DFT results

Crystal, System, Method, Remark, Result
non-polar orthorhombic (Pbcn) Hf0.5Zr0.5O2 with In on 6.25% of the cation sites and Ta on 6.25% of the cation sites, "stress-free, one quasi-random Hf14Zr14In2Ta2O64 cell", LDA, not checked against measurements, E − E_Pca2_1 121.4 meV per formula unit
gaseous SiBrI3, name: bromotriiodosilane, binary-encounter-Bethe (BEB) theory on Hartree-Fock orbitals with an ωB97M-V threshold, not checked against measurements, total electron-impact ionization cross section at 10 eV 0.100 Å²; total electron-impact ionization cross section at 12 eV 1.59 Å²; total electron-impact ionization cross section at 15 eV 5.52 Å²; total electron-impact ionization cross section at 20 eV 11.3 Å²; total electron-impact ionization cross section at 30 eV 17.6 Å²; total electron-impact ionization cross section at 50 eV 21.4 Å²
diamond (carbon), "substitutional P dopant (P_C), chemical potentials referenced to the elemental phases", rev-vdW-DF2 with HSE06 band edges, not checked against measurements, defect formation energy with EF halfway between the VBM and CBM 5.24 eV; defect charge state q (EF at midgap) 1 e
the gas-phase ion-pair formation e⁻ + ZrFCl → ZrF⁺ + Cl⁻ + e⁻, -, r2SCAN-D4//ωB97X-D3(BJ), not checked against measurements, "Eth (thermochemical, 0 K) 8.43 eV"